Q: What does r2SCAN+U+rVV10 give for Y6CoI11 (yttrium cobalt iodide) in P-1?
A: The max. atomic moment is 1.34 Bohr magnetons, the saturation magnetic polarisation J_s is 0.00 T and the lowest energy among non-FM spin configurations, referenced to FM is -22.6 meV per magnetic atom.

Task: estimate the r²SCAN result for Ba6La2NiC (barium lanthanum nickel carbide) in P-3m1 (treated as non-magnetic).
Answer: volume 44.1 Å³/atom

Q: What does HSE give for Pb3ZnSi5O14 in P321?
A: The ΔE_f is -2.28 eV per atom.

Task: estimate the r²SCAN result for KPt2Ge2 (potassium platinum germanide) in I4/mmm.
Answer: ΔE_f -0.47 eV per atom

Task: estimate the r²SCAN result for the Sc-Ga compound Sc5Ga3 in I4/mcm.
Answer: density 4.42 g cm⁻³, energy relative to competing phases 11 meV per atom, atomisation energy per atom 4.18 eV per atom and Fermi-level density of states 0.54 per eV per atom

Q: What does r²SCAN give for CsMn2Be2As3 in P4mm?
A: The ΔE_f is -0.43 eV per atom.

Q: What does GGA-PBE give for CsPaO3 (cesium protactinium oxide) in Pm-3m?
A: The volume is 17.7 Å³/atom.

Task: estimate the GGA-PBE result for Ni3CoMn4Te4 (nickel cobalt manganese telluride) in P-43m.
Answer: max. atomic moment 3.83 Bohr magnetons, saturation magnetic polarisation J_s 1.04 T, absolute value of the spin polarization at E_F 84 % and lowest energy among non-FM spin configurations, referenced to FM 9.7 meV per magnetic atom

Task: estimate the r2SCAN+U result for Cs2MnCl4 in I4/mmm.
Answer: volume 32.3 Å³/atom

Task: estimate the r2SCAN+rVV10 result for BiCdO2I in Amm2.
Answer: ΔE_f -1.18 eV per atom

Q: What does r²SCAN give for LiSbS2 in Pna21?
A: The volume is 21.0 Å³/atom.

Task: estimate the PBEsol+DMFT at 600 K result for NaMnTiI6 (sodium manganese titanium iodide) in P312 (double counting: following, kelvin: 600).
Answer: share of the density of states projected onto magnetic ions at the poorer edge of that gap 85 %